- amorphous mixed oxide of indium, gallium and zinc in the atomic proportions 2:1:2, O atom (neighbours Ga at 1.87 Å (which has 5 O), Zn at 1.97 Å (4 O), In at 2.23 Å (5 O), In at 2.31 Å (6 O); 2.96 Å from the defect) at an O vacancy (charge 0; the missing O was bonded to 2 In and 2 Zn; nearest metals Zn at 1.6 Å, Zn at 1.7 Å, In at 1.9 Å, In at 2.6 Å and Ga at 3.4 Å): LAK ΔSCF on r2SCAN geometries (remark: not checked against measurements; a learned potential made the glass) O 1s core-level shift (CLS) from the mean O binding energy in the pristine film 0.01 eV